First-principles data

At the r²SCAN+rVV10 level, Mg and Si co-doped wurtzite GaN (8.33% and 8.33% of cation sites, respectively) ((0001)-oriented film at +2% biaxial strain, single Ga40Mg4Si4N48 special quasirandom structure, monodomain) (remark: this method missed its lab check) shows a piezoelectric constant d33,f of a clamped film (along its normal) of 3.18 pm/V.
According to r²SCAN, anion-doped polar o-Hf0.5Zr0.5O2 with 3.12% of the anion sites occupied by N and 1.56% of the O sites vacant as charge compensation ((001)-oriented film, ε = -2% (biaxial), one Hf16Zr16O61N2 special quasirandom structure, monodomain, x1 along the long cell axis, x3 along P referenced to fluorite) (remark: not checked against measurements; functionals disagree widely) has a piezoelectric constant d33,f of a clamped film (along its normal) of -0.89 pm/V.
According to r²SCAN+rVV10, Ca and Zr co-doped wurtzite GaN (16.7% and 16.7% of cation sites, respectively) ((0001)-oriented film at +2% biaxial strain, single Ga32Ca8Zr8N48 special quasirandom structure, monodomain) (remark: this method missed its lab check) has a piezoelectric constant d33,f of a clamped film (along its normal) of 10.47 pm/V.
At the DFT-LDA level, polar orthorhombic (Pca21) HfO2 with Sc on 9.38% of the cation sites and V on 9.38% of the cation sites (mechanically free, single Hf26Sc3V3O64 SQS, monodomain, long axis as 1, polarization as 3, sign of P taken from the fluorite reference) (remark: not checked against measurements; functionals disagree widely) shows a piezoelectric constant d33,f of a clamped film (along c) of -3.55 pm/V.
According to r²SCAN+rVV10, Pca2₁ ZrO2 with 6.25% Sn on the cation sites ((111)-oriented film, ε = 0% (biaxial), one Zr30Sn2O64 special quasirandom structure, monodomain, x1 along the long cell axis, x3 along P referenced to fluorite) (remark: not checked against measurements) has a piezoelectric constant d33,f of a clamped film (along its normal) of -2.83 pm/V.
At the DFT-LDA level, polar orthorhombic (Pca21) HfO2 with Sc on 6.25% of the cation sites and V on 6.25% of the cation sites (stress-free, one quasi-random Hf28Sc2V2O64 cell, single domain, axis 1 the long one and 3 along the polarization as counted from fluorite) (remark: not checked against measurements) shows a piezoelectric constant d33,f of a clamped film (along c) of -4.71 pm/V.